{"compound": "the aqueous cleavage of the Si-N bond of SiF3-NHSiH3 (a cluster model of silicon nitride) by NH2O⁻", "system": "3 further explicit waters, etchant at 1 mol/L, associative path", "method": "PBE0-D3(BJ)/SMD//B3LYP-D4", "remark": "this method missed its lab check; in ωB97M-V/SMD it lies below a neighboring minimum, so is no barrier from that side", "ΔG‡ of TS4 (H transfer) measured from the separated reactants at 25 °C [kJ/mol]": -28.4, "free energy ΔG at 25 °C of transition state 5 (transfer of hydrogen) relative to the free reactants [kJ/mol]": -47.0}
{"compound": "aq. HO₂⁻ oxidation of Ge(SiH₃)(OH)₂-SiH₃ (Ge-Si bond, cluster model for SiGe)", "system": "3 additional explicit water molecules, 1 M etchant, stepwise oxidation", "method": "DLPNO-CCSD(T)/CBS//B3LYP-D4 plus ωB97M-V/SMD solvation", "remark": "this method missed its lab check", "Gibbs energy of the fourth transition state relative to the separated reactants (Ge-O forms and O-O breaks, 25 °C) [kJ/mol]": 20.7, "Gibbs energy ΔG of the post-reactive complex relative to the reactants at infinite separation (25 °C) [kJ/mol]": -466.9}
{"compound": "the aqueous cleavage of the Si-N bond of SiF3-NHSiH3 (a cluster model of silicon nitride) by OH⁻", "system": "3 further explicit waters, etchant at 1 mol/L, associative path", "method": "DLPNO-CCSD(T)/CBS//B3LYP-D4 plus ωB97M-V/SMD solvation", "remark": "this method missed its lab check", "TS4 Gibbs energy ΔG referenced to the separate reactants at 25 °C (Si–N bond rupture) [kJ/mol]": -37.2, "Gibbs energy ΔG of the post-reactive complex relative to the reactants at infinite separation (25 °C) [kJ/mol]": -91.3}
{"compound": "aqueous-phase rupture of the Ta–O linkage in TaO(OH)₂-OTaO(OH)₂, a cluster mimicking Ta₂O₅, by HF₂⁻ in the presence of NH₄⁺", "system": "via initial addition of the incoming ligand to the metal, 1 M etchant as a preformed complex, 3 added explicit waters", "method": "ωB97M-V/SMD//B3LYP-D4", "remark": "this method missed its lab check; no saddle was found, so a constrained structure stands in for it; in ωB97M-V/SMD it lies below a neighboring minimum, so is no barrier from that side; includes the metal's uptake of water; the metal may hold too few waters; forms with a further bridge, which can be much lower, were left out", "TS4 Gibbs energy ΔG referenced to the separate reactants at 25 °C (Ta–O bond rupture) [kJ/mol]": -96.7}
{"compound": "reaction of Si(NHSiH₃)(NH₂)₂-NH₂ (SiN cluster model) with liquid water to break the Si-N bond", "system": "+3 explicit H2O, pure H2O, associative", "method": "ωB97M-V/SMD//B3LYP-D4", "remark": "this method missed its lab check", "TS4 Gibbs energy ΔG referenced to the separate reactants at 25 °C (Si–N bond rupture) [kJ/mol]": -7.2, "Gibbs energy ΔG of the post-reactive complex relative to the reactants at infinite separation (25 °C) [kJ/mol]": -49.9}
{"compound": "wet-etch reaction in which aqueous HF₂⁻ breaks the Si-Si bond of silicon modeled as a Si(OH)F₂-SiH₃ cluster", "system": "3 additional explicit water molecules, 1 M etchant, associative mechanism", "method": "r2SCAN-D4/SMD//B3LYP-D4", "remark": "this method missed its lab check; in ωB97M-V/SMD it lies below a neighboring minimum, so is no barrier from that side", "ΔG‡ of TS4 (H transfer) measured from the separated reactants at 25 °C [kJ/mol]": 13.8, "Gibbs energy at 25 °C of transition state 5 (2 hydrogen transfers) with respect to the infinitely separated reactants [kJ/mol]": 10.4}
{"compound": "the aqueous oxidation of the Ge-Si bond of Ge(SiH3)(OH)2-SiH3 (a cluster model of SiGe) by H2O2 with F⁻", "system": "3 further explicit waters, etchant at 1 mol/L, its parts already together, multistep oxidation", "method": "LC-ωPBE-D3(BJ)/SMD//B3LYP-D4", "remark": "this method missed its lab check", "Gibbs energy of the fourth transition state relative to the separated reactants (Ge-O forms, O-O breaks and 2 H transfers, 25 °C) [kJ/mol]": 108.5, "Gibbs energy ΔG of the post-reactive complex relative to the reactants at infinite separation (25 °C) [kJ/mol]": -446.4}
{"compound": "the aqueous cleavage of the Sb-O bond of Sb(OH)2-OSb(OH)2 (a cluster model of the native oxide of a III-V compound of Sb) by water", "system": "3 further explicit waters, in pure water, associative path", "method": "ωB97M-V/SMD//B3LYP-D4", "remark": "this method missed its lab check; no saddle was found, so a constrained structure stands in for it", "TS4 Gibbs energy ΔG referenced to the separate reactants at 25 °C (Sb–O bond rupture) [kJ/mol]": 25.6}
{"compound": "Si–N bond-breaking reaction of Si(NH₂)₃-N(SiH₃)₂ (a cluster representing silicon nitride) with HF and HCl in water", "system": "associative route in 1 M pre-associated etchant with 3 extra explicit solvent waters", "method": "LC-ωPBE-D3(BJ)/SMD//B3LYP-D4", "remark": "this method missed its lab check", "relative Gibbs energy of TS4 (Si-F bond forming, 25 °C, separated reactants = 0) [kJ/mol]": -65.4, "G_rel of the 4th intermediate (adduct, 25 °C, separated reactants as reference) [kJ/mol]": -160.6, "Gibbs energy at 25 °C of transition state 5 (2 hydrogen transfers) with respect to the infinitely separated reactants [kJ/mol]": -85.4, "free energy of intermediate 5 (adduct) at 25 °C with respect to the separated reactants [kJ/mol]": -96.1, "ΔG‡ of the Si-N bond-breaking transition state TS6 with respect to the separated reactants at 25 °C [kJ/mol]": -81.5, "Gibbs energy ΔG of the post-reactive complex relative to the reactants at infinite separation (25 °C) [kJ/mol]": -186.5}
{"compound": "aqueous Ge–O bond hydrolysis in the SiGe oxide cluster model GeF₃-OSiH₃", "system": "+3 explicit H2O, pure H2O, associative", "method": "r2SCAN-D4/SMD//B3LYP-D4", "remark": "this method missed its lab check", "TS4 Gibbs energy ΔG referenced to the separate reactants at 25 °C (Ge–O bond rupture) [kJ/mol]": -12.7, "Gibbs energy ΔG of the post-reactive complex relative to the reactants at infinite separation (25 °C) [kJ/mol]": -36.5}
{"compound": "Si–N bond-breaking reaction of SiF₃-NHSiH₃ (a cluster representing silicon nitride) with HF and HCl in water", "system": "associative route in 1 M pre-associated etchant with 3 extra explicit solvent waters", "method": "r2SCAN-D4/SMD//B3LYP-D4", "remark": "this method missed its lab check", "free energy of the fourth transition state (Si–N bond breaking with hydrogen transfer) with respect to the isolated reactants at 25 °C [kJ/mol]": 12.1, "Gibbs energy ΔG of the post-reactive complex relative to the reactants at infinite separation (25 °C) [kJ/mol]": -60.7}
{"compound": "the aqueous cleavage of the Si-N bond of Si(NH2)3-N(SiH3)2 (a cluster model of silicon nitride) by HF with H3PO4", "system": "3 further explicit waters, etchant at 1 mol/L, its parts already together, associative path", "method": "r2SCAN-D4/SMD//B3LYP-D4", "remark": "this method missed its lab check", "ΔG‡ of TS4 (H transfer) measured from the separated reactants at 25 °C [kJ/mol]": -92.7, "G_rel of the 4th intermediate (adduct, 25 °C, separated reactants as reference) [kJ/mol]": -92.8, "free energy of TS5 (Si-N bond breaking) at 25 °C with respect to the separated reactants [kJ/mol]": -78.8, "Gibbs energy ΔG of the post-reactive complex relative to the reactants at infinite separation (25 °C) [kJ/mol]": -134.4}
{"compound": "reaction of Si(NH₂)₂F-NHSiH₃ (SiN cluster model) with liquid water to break the Si-N bond", "system": "+3 explicit H2O, pure H2O, associative", "method": "ωB97M-V/C-PCM//B3LYP-D4", "remark": "this method missed its lab check; in ωB97M-V/SMD it lies below a neighboring minimum, so is no barrier from that side", "ΔG‡ of TS4 (H transfer) measured from the separated reactants at 25 °C [kJ/mol]": 29.4}
{"compound": "aqueous oxidation of the Si-P bond of SiH2(OH)-PH2 (a cluster model of phosphorus-doped silicon) by peracetic acid", "system": "3 additional explicit water molecules, 1 M etchant, stepwise oxidation", "method": "PBE0-D3(BJ)/SMD//B3LYP-D4", "remark": "this method missed its lab check", "relative Gibbs energy of TS4 (Si-O bond forming, 25 °C, separated reactants = 0) [kJ/mol]": -285.5, "Gibbs energy of the fourth intermediate relative to the separated reactants (adduct after the oxidant has split, 25 °C) [kJ/mol]": -305.7, "Gibbs energy ΔG of the post-reactive complex relative to the reactants at infinite separation (25 °C) [kJ/mol]": -389.9}
{"compound": "SiON wet-etch step in which F⁻ cleaves the Si-O bond of the model cluster SiF₃-OSi(NH₂)₃ in water", "system": "3 additional explicit water molecules, 1 M etchant, associative mechanism", "method": "PBE0-D3(BJ)/SMD//B3LYP-D4", "remark": "this method missed its lab check", "TS4 Gibbs energy ΔG referenced to the separate reactants at 25 °C (Si–O bond rupture) [kJ/mol]": 22.2, "Gibbs energy ΔG of the post-reactive complex relative to the reactants at infinite separation (25 °C) [kJ/mol]": -17.7}
{"compound": "the aqueous cleavage of the Ti-O bond of Ti(OH)2F-OTi(OH)3 (a cluster model of TiO2) by H2O2 (keeping its O-O bond)", "system": "3 further explicit waters, etchant at 1 mol/L, a path on which the metal first binds the new group", "method": "ωB97M-V/C-PCM//B3LYP-D4", "remark": "this method missed its lab check; includes the metal's uptake of water; the metal may hold too few waters; forms with a further bridge, which can be much lower, were left out", "ΔG‡ of TS4 (H transfer) measured from the separated reactants at 25 °C [kJ/mol]": -1.3, "Gibbs energy of the fourth intermediate relative to the separated reactants (with the bond whole and a new group other than water on the metal, 25 °C) [kJ/mol]": -47.1, "free energy of TS5 (Ti-O bond breaking) at 25 °C with respect to the separated reactants [kJ/mol]": -14.8, "Gibbs energy ΔG of the post-reactive complex relative to the reactants at infinite separation (25 °C) [kJ/mol]": -19.1}
{"compound": "Si–N bond cleavage by F⁻ in the silicon nitride cluster model Si(OH)₃-NH₂ in aqueous solution", "system": "1 further explicit water, etchant at 1 mol/L, associative path", "method": "r2SCAN-D4/SMD//B3LYP-D4", "remark": "this method missed its lab check; with so few waters the separated reactants lie too high, so the etchant seems too reactive", "TS4 Gibbs energy ΔG referenced to the separate reactants at 25 °C (Si–N bond rupture) [kJ/mol]": -6.7, "Gibbs energy ΔG of the post-reactive complex relative to the reactants at infinite separation (25 °C) [kJ/mol]": -53.3}
{"compound": "the aqueous cleavage of the Si-O bond of SiF3-OSi(OSiH3)3 (a cluster model of SiO2) by HF", "system": "3 further explicit waters, etchant at 1 mol/L, associative path", "method": "ωB97M-V/SMD//B3LYP-D4", "remark": "this method missed its lab check", "free energy of the fourth transition state (Si–O bond breaking with hydrogen transfer) with respect to the isolated reactants at 25 °C [kJ/mol]": 23.0, "Gibbs energy ΔG of the post-reactive complex relative to the reactants at infinite separation (25 °C) [kJ/mol]": 3.6}
{"compound": "Si-O bond breaking by H₃PO₄ (aqueous, SiO_xN_y cluster model Si(NH₂)₂(OH)-OSiH₃)", "system": "3 additional explicit water molecules, 1 M etchant, associative mechanism", "method": "PBE0-D3(BJ)/SMD//B3LYP-D4", "remark": "this method missed its lab check; in ωB97M-V/SMD it lies below a neighboring minimum, so is no barrier from that side", "free energy of TS4 (2 hydrogen transfers) relative to the isolated reactants at 25 °C [kJ/mol]": -12.6}
{"compound": "the aqueous cleavage of the Si-N bond of Si(NH2)2(OH)-N(SiH3)2 (a cluster model of silicon nitride) by HF2⁻", "system": "3 further explicit waters, etchant at 1 mol/L, associative path", "method": "ωB97M-V/C-PCM//B3LYP-D4", "remark": "this method missed its lab check", "TS4 Gibbs energy ΔG referenced to the separate reactants at 25 °C (Si–N bond rupture) [kJ/mol]": 56.7, "Gibbs energy ΔG of the post-reactive complex relative to the reactants at infinite separation (25 °C) [kJ/mol]": -43.0}
{"compound": "aqueous reaction of H₃PO₄ with Si(NHSiH₃)(NH₂)₂–NH₂ (a molecular model of silicon nitride) to cleave the Si–N linkage", "system": "3 additional explicit water molecules, 1 M etchant, associative mechanism", "method": "ωB97M-V/C-PCM//B3LYP-D4", "remark": "this method missed its lab check", "relative Gibbs energy of TS4 (Si-O bond forming, 25 °C, separated reactants = 0) [kJ/mol]": -5.4, "G_rel of the 4th intermediate (adduct, 25 °C, separated reactants as reference) [kJ/mol]": -91.1, "free energy of TS5 (Si-N bond breaking) at 25 °C with respect to the separated reactants [kJ/mol]": -56.5, "Gibbs energy ΔG of the post-reactive complex relative to the reactants at infinite separation (25 °C) [kJ/mol]": -107.7}
{"compound": "the aqueous cleavage of the Si-O bond of Si(OH)3-OSn(OH)3 (a cluster model of a silicate of Sn) by HF2⁻", "system": "3 further explicit waters, etchant at 1 mol/L, associative path", "method": "PBE0-D3(BJ)/SMD//B3LYP-D4", "remark": "this method missed its lab check; includes the metal's uptake of water; the metal may hold too few waters; forms with a further bridge, which can be much lower, were left out", "free energy of the fourth transition state (Si–O bond breaking with hydrogen transfer) with respect to the isolated reactants at 25 °C [kJ/mol]": -8.1, "Gibbs energy ΔG of the post-reactive complex relative to the reactants at infinite separation (25 °C) [kJ/mol]": -46.2}
{"compound": "Ge–O bond cleavage in GeCl₃-OGeH₃ (a cluster model of GeO₂) by HF together with H₃O⁺ in aqueous solution", "system": "associative route in 1 M pre-associated etchant with 3 extra explicit solvent waters", "method": "PBE0-D3(BJ)/SMD//B3LYP-D4", "remark": "this method missed its lab check", "free energy of the fourth transition state (Ge–O bond breaking with hydrogen transfer) with respect to the isolated reactants at 25 °C [kJ/mol]": 54.4, "Gibbs energy ΔG of the post-reactive complex relative to the reactants at infinite separation (25 °C) [kJ/mol]": 38.4}
{"compound": "oxidation of the In–P bond in InP (modeled as the cluster In(OH)₂(H₂O)-PH₂) by H₂O₂ together with H₃O⁺ in water", "system": "nonconcerted oxidation, 3 additional explicit H₂O, 1 M preformed etchant complex", "method": "r2SCAN-D4/SMD//B3LYP-D4", "remark": "this method missed its lab check; includes the metal's uptake of water; the metal may hold too few waters", "TS4 Gibbs energy ΔG referenced to the separate reactants at 25 °C (In–P bond rupture) [kJ/mol]": -332.2, "Gibbs energy ΔG of the post-reactive complex relative to the reactants at infinite separation (25 °C) [kJ/mol]": -375.1}